First-principles data

| Formula | Symmetry | Functional | Formation enthalpy [eV/atom] |
|---|---|---|---|
| Fe4Li3P4 | P4mm, No. 99 | DFT-r2SCAN | -0.50 |
| AgZr3 | Pm-3n, No. 223 | DFT-r2SCAN | -0.01 |